| crystal | theory | net change in energy since the start [eV] |
|---|---|---|
| Si: silicon with 1 N and 2 O added, and 2 Si removed, in charge state −1, structure ab844a | r²SCAN | -0.22 |